[GGA-PBEsol] tetragonal Hf3MnIr2 (P4/mmm): energy of formation = -0.68 eV per atom
[LDA] monoclinic GeSbSe (C2/m) (remark: doubtful: it includes the strain energy of another functional's geometry): energy of formation = -0.03 eV per atom
[r²SCAN] monoclinic Ni7PtAl4 (Pm): energy of formation = -0.57 eV per atom
[r²SCAN] eulytite (bismuth orthosilicate): energy of formation = -2.18 eV per atom
[HSE] monoclinic In2AlBSb4 (Cm) (remark: doubtful: it includes the strain energy of another functional's geometry): energy of formation = 0.07 eV per atom
[GGA-PBEsol] BaCaMo2O8 (I-4): energy of formation = -2.58 eV per atom
[LDA] orthorhombic La3Al3Si (Imm2) (remark: doubtful: it includes the strain energy of another functional's geometry): energy of formation = -0.49 eV per atom
[GGA-PBEsol] In3Al3NP5 (P3m1): energy of formation = -0.29 eV per atom
[LDA] orthorhombic Zr2Co2Al (Immm) (remark: doubtful: it includes the strain energy of another functional's geometry): energy of formation = -0.53 eV per atom
[PET-OMat-S (machine-learned potential)] hexagonal HfSiC2 (P6_3mc): energy of formation = -0.10 eV per atom
[AM05] trigonal HfNb2Ir9 (P-3m1): energy of formation = -0.67 eV per atom
[AM05] rhombohedral PdNi2Sn4 (R-3m) (remark: doubtful: it includes the strain energy of another functional's geometry): energy of formation = -0.25 eV per atom
[r²SCAN] tetragonal NiFe (I4_1/amd): energy of formation = -0.06 eV per atom
[PET-MAD-S 1.6 (machine-learned potential)] monoclinic Rb2Be8AsP5 (P2/m): energy of formation = -0.38 eV per atom
[r2SCAN+rVV10] PdGeSe3 (C2/m): energy of formation = -0.35 eV per atom
[GGA-PBEsol] TaNi7As2 (I4/mmm): energy of formation = -0.27 eV per atom
[AM05] hexagonal SrCaPt6Ga4 (P6/mmm): energy of formation = -0.86 eV per atom
[HSE] orthorhombic CsAsS3 (Immm): energy of formation = -0.57 eV per atom
[MACE-MPA-0 (machine-learned potential)] rhombohedral ZnSnSbBi (R3m): energy of formation = 0.05 eV per atom
[r2SCAN+D3(BJ)+SOC] monoclinic SrTeF6 (C2/m): energy of formation = -2.88 eV per atom
[MACE-MPA-0 (machine-learned potential)] orthorhombic In4S2SeTe3 (Imm2): energy of formation = -0.24 eV per atom
[MACE-MPA-0 (machine-learned potential)] trigonal Pt3Pd2Cu (P-3m1): energy of formation = -0.09 eV per atom
[r²SCAN] trigonal Mg2VI6 (P-31m), 2D form, 1 layer (remark: doubtful: it includes the strain energy of another functional's geometry): energy of formation = -1.25 eV per atom
[r²SCAN] monoclinic Ba3SrCu2As2O2 (Pm): energy of formation = -1.59 eV per atom
[vdW-DF-C09] rhombohedral BaMgZn2 (R-3m) (remark: doubtful: it includes the strain energy of another functional's geometry): energy of formation = -0.10 eV per atom
[PET-MAD-S 1.6+D3(BJ) (machine-learned potential)] tetragonal CuAlSeS (P-4): energy of formation = -0.87 eV per atom
[r²SCAN] tetragonal VNi2Ga (I4/mmm) (remark: doubtful: it includes the strain energy of another functional's geometry): energy of formation = -0.31 eV per atom
[AM05] PbBiSbO6 (P312): energy of formation = -1.12 eV per atom
[r²SCAN] monoclinic Hf2TiSiGe (Cm): energy of formation = -0.67 eV per atom
[r2SCAN+D3(BJ)-ATM] orthorhombic ordered MgSe0.125Te0.875 (Pmm2): energy of formation = -1.08 eV per atom
[LDA] orthorhombic TiCo2NiSi2 (Pmn2_1) (remark: doubtful: it includes the strain energy of another functional's geometry): energy of formation = -0.70 eV per atom
[LDA] Ca2Ag (Pnma) (remark: doubtful: it includes the strain energy of another functional's geometry): energy of formation = -0.19 eV per atom